Task: estimate the DFT-r2SCAN result for tetragonal Cs3 F5 O1 Ru1 (I4mm).
Answer: electron effective mass m* 11.00 m0

Task: estimate the r²SCAN+rVV10 result for orthorhombic rubidium protactinium selenide (Rb<sub>3</sub>PaSe<sub>4</sub>) (Cmmm).
Answer: electron effective mass m* 7.90 m0

Task: estimate the r²SCAN+rVV10 result for Tl₃CeBi₃S₈ (R-3m).
Answer: electron effective mass m* 23.00 m0

Q: What does r²SCAN+rVV10 give for monoclinic Ca(N<sub>3</sub>)<sub>2</sub>·2H<sub>2</sub>O (P2<sub>1</sub>/c)?
A: The electron effective mass m* is 6.10 m0.

Q: What does DFT-r2SCAN give for triclinic As4 Bi6 Ca1 O20 (P-1)?
A: The electron effective mass m* is 1.30 m0.

Q: What does r²SCAN+rVV10 give for CsYTeSe (R3m)?
A: The electron effective mass m* is 0.54 m0.

Task: estimate the r²SCAN+rVV10 result for hexagonal tungsten selenide (WSe<sub>2</sub>) (P-6m2).
Answer: electron effective mass m* 0.56 m0

Q: What does r²SCAN+rVV10 give for monoclinic palladium fluoride (PdF<sub>5</sub>) (C2/c)?
A: The electron effective mass m* is 5.70 m0.

Q: What does DFT-r2SCAN give for monoclinic thallium palladium indium fluoride (TlPdInF<sub>6</sub>) (C2)?
A: The electron effective mass m* is 18.00 m0.

Q: What does r²SCAN+rVV10 give for monoclinic Au1 Rb1 S2 Se1 (C2/c)?
A: The electron effective mass m* is 0.62 m0.

Task: estimate the r²SCAN+rVV10 result for MgInBr3 (Pnma).
Answer: electron effective mass m* 0.53 m0

Task: estimate the r²SCAN+rVV10 result for TlCuCdS2 (P2/c).
Answer: electron effective mass m* 0.41 m0